Formula  Case  Functional  r_In–C (bond cleaved in the reaction) [Å]  MBO of the In–C bond that breaks in the reaction  r_H–F (bond cleaved in the reaction) [Å]  MBO of the H–F bond that breaks in the reaction  In–F distance (bond formed in the reaction) [Å]  Mayer bond order for the indium–fluorine bond established in the course of the reaction
pre-reactive complex for the protonolysis reaction In(CH3)F2 + HF → InF3 + CH4 in the gas phase  singlet  ωB97X-D3(BJ)  2.10  1.12  1.00  0.74  2.34  0.27